Simulation summary

Task: estimate the r2SCAN+U shifted to the HSE06 gap result for 6H-Ba3CoSb2O9.
Answer: refractive index at 589 nm (across c) 2.00 and refractive index at 589 nm (along c) 2.01

Task: estimate the HSE06 result for La6Ge3TeS2 (C2/m, monoclinic).
Answer: calculated band gap with spin-orbit coupling 0.00 eV

Q: What does r²SCAN give for CoPd12Cu6 (R-3, rhombohedral)?
A: The states at the Fermi level per eV per atom of its element (Co 3d) is 0.46, the states at the Fermi level per eV per atom of its element (Pd 4d) is 0.96 and the states at the Fermi level per eV per atom of its element (Cu 3d) is 0.23.

Task: estimate the HSE06 result for Ca3BiP (R-3c, rhombohedral).
Answer: calculated least direct gap 1.08 eV, calculated band gap with spin-orbit coupling 0.80 eV and calculated least direct gap with spin-orbit coupling 0.80 eV

Q: What does r²SCAN give for LiV3Co4Sb4 (I-42m, tetragonal)?
A: The energy of formation is -0.31 eV per atom.

Task: estimate the r2SCAN+rVV10 shifted to the HSE06 gap result for Tm2MgSe4 spinel (remark: 4f levels left out).
Answer: refractive index at long wavelengths 2.39, electronic permittivity 5.72, refractive index at 589 nm 2.55, onset of direct absorption at 1 per μm 3.15 eV, calculated onset above band gap 0.92 eV and onset of direct absorption at 10 per μm 3.58 eV

Q: What does r²SCAN give for EuIrIn4 (Pmma, orthorhombic)?
A: The nearest neighbours (Ir–In) is 2.61 Å and the nearest neighbours (Eu–Ir) is 3.11 Å.

Task: estimate the HSE06 result for CaBi2OsO8 (P2/m, monoclinic).
Answer: calculated least direct gap 0.36 eV, calculated band gap with spin-orbit coupling 0.20 eV and calculated least direct gap with spin-orbit coupling 0.33 eV

Q: What does r²SCAN give for Pd8Ge2As (C2/m, monoclinic)?
A: The quadrupole coupling size (As) is 15.8 MHz and the highest NQR line (As) is 8.51 MHz.

Task: estimate the r²SCAN result for Hf3Pd12Al (P4/mmm, tetragonal).
Answer: absorption of a small sphere in water (400 to 700 nm) 7.9 μm²/μm³ and absorption of a small sphere in water (700 to 1350 nm) 2.1 μm²/μm³

Q: What does r2SCAN+U give for YBi2NiO6 (R3, rhombohedral)?
A: The largest spin moment within a sphere is 1.74 μB.

Q: What does r²SCAN give for CoGe4 (P3121, trigonal)?
A: The energy of formation is 0.10 eV per atom.

Q: What does r2SCAN+rVV10 shifted to the HSE06 gap give for C7H11NO8Sr (P-1)?
A: The refractive index at 589 nm (at 44° from b) is 1.50, the refractive index at 589 nm (at 16° from c) is 1.82 and the refractive index at 589 nm (at 25° from a) is 1.83.

Q: What does r²SCAN give for ZrCuAg2 (Pmm2, orthorhombic) (remark: metallic, and in good metals electrons carry most of the heat)?
A: The bulk over shear modulus is 3.36, the longitudinal sound speed is 4.19 km/s, the transverse sound speed is 1.94 km/s, the mean sound speed is 2.18 km/s, the Debye temperature is 251 K and the minimum lattice thermal conductivity is 0.67 W/(m K).

Task: estimate the r2SCAN+rVV10 result for SrYCuTe2S (Cmcm, orthorhombic).
Answer: energy of formation -1.59 eV per atom

Task: estimate the r²SCAN result for CaRu4Ge6 (I-42m, tetragonal).
Answer: field gradient Vzz (Ca) 3.37 ×10²¹ V/m², field gradient's asymmetry (Ca) 0.00, quadrupole coupling size (Ca) 3.33 MHz, highest NQR line (Ca) 0.713 MHz, field gradient Vzz (Ru) 6.75 ×10²¹ V/m² and field gradient's asymmetry (Ru) 0.07

Q: What does r2SCAN+U+rVV10 give for K3NaV2Cl9 (C2/m, monoclinic)?
A: The mean Bader basin volume (K) is 22.6 Å³, the mean Bader basin volume (Na) is 8.0 Å³, the mean Bader basin volume (V) is 10.0 Å³ and the mean Bader basin volume (Cl) is 30.5 Å³.

Task: estimate the r²SCAN result for Hf3Zr3CuSb2 (P-62m, hexagonal).
Answer: interband ε2 (3 eV) 13 and interband ε2 (5 eV) 8.9

Q: What does r²SCAN give for SrAgCuSe2 (C2/m, monoclinic) (remark: elastically unstable)?
A: The density is 6.09 g/cm³.

Task: estimate the r2SCAN+rVV10 result for Sr4GeP4 (P42/nmc).
Answer: bulk modulus 52 GPa

Task: estimate the r²SCAN result for PdInSb (F-43m, cubic).
Answer: states at Fermi level with spin-orbit coupling 0.33 per eV per atom

Q: What does r2SCAN+U+rVV10 give for RbMgVCl6 (C2, monoclinic)?
A: The electron density of states mass is 5.8 m_e, the effective density of conduction states at 300 K is 3.5e+20 per cm³, the distance to the next conduction band of its spin is 1.47 eV, the distance to the conduction bottom of the other spin is 1.21 eV, the hole mass is 16 m_e and the hole density of states mass is 11 m_e.

Q: What does r²SCAN give for ScTiAg4 (P4/mmm, tetragonal)?
A: The states at the Fermi level is 0.35 per eV per atom.

Task: estimate the r²SCAN result for Y3RhAl3Ge2 (P-62m, hexagonal).
Answer: bulk modulus 100 GPa